Crystal & Case & Theory & Remark & Optical (vertical) transition level ε$_{opt}$(+1→0) above the valence band edge of Si [eV] & Offset ΔQ of the potential energy minima in the configuration coordinate diagram, +1/0 [amu^½ Å] \\
\hline
missing Si atom near the interface of SiO$_2$ with Si(001) (model 3) & 3.3 Å into the Si from interface 2, at a site bonded to 4 Si & HSE06 & one site in one model; a metastable level; the defect moves or rebonds away from this site; a nearby site is lower; a lower state of another sort isn't counted; includes a wider rearrangement of the stack; this method missed its lab check; includes rebonding & 0.65 & 9.9 \\